r²SCAN run on NiBaSi2 (space group Cmcm) finished: average formation energy E_f for a vacancy set = 1.38 eV
r²SCAN run on Au3SnP7 (space group P21/m) finished: mass density = 7.19 g/cm3, signed distance to the hull of all other phases (positive above) = -9 meV per atom, cohesive energy of the solid = 3.52 eV per atom
HSEsol run on Ga16HgMg7Te16Se16 (space group C2) finished: calculated energy gap = 2.17 eV
r²SCAN run on GeSeS (space group P21/c), (001) surface finished: ionization potential = 6.34 eV
optB86b-vdW run on Ge7CF32 (space group I-43m) finished: magnetic moment per atom = 0.00 μB per atom
r²SCAN run on Zr8N5 (space group C2/m), (100) surface finished: E_vac − EF = 4.56 eV
r2SCAN+rVV10 run on TaTe4 (tantalum tetratelluride) (space group P4/ncc), carbon interstitial finished: lattice volume expansion due to a single carbon interstitial = 8.2 Å3, difference in total cell magnetic moment (with minus without one interstitial C atom) = 0.00 Bohr magnetons
r2SCAN+rVV10 run on AlCd2CuTe4 (space group I-42m), (102) surface finished: ionization potential = 5.12 eV
HSE06 run on Ba2HoB2O6Cl (space group P21/m) (remark: 4f levels left out) finished: calculated energy gap = 5.87 eV
r²SCAN run on AgK2P (space group Cmcm), (100) surface finished: surface formation energy = 0.32 J/m2
r²SCAN run on FeTi3As2 (space group P-4m2) finished: formation energy per atom = -0.81 eV per atom
r²SCAN run on spinel tricobalt tetraselenide finished: mass density = 6.58 g/cm3, signed distance to the hull of all other phases (positive above) = -18 meV per atom, cohesive energy of the solid = 3.80 eV per atom [experiment: density 6.166 g/cm³ (bornhardtite, calculated from X-ray cell)]